Computed values

DFT-r2SCAN gives Mg2NiIr5B2 (P4/mbm) a magnetization M of 0.00 μ_B/atom.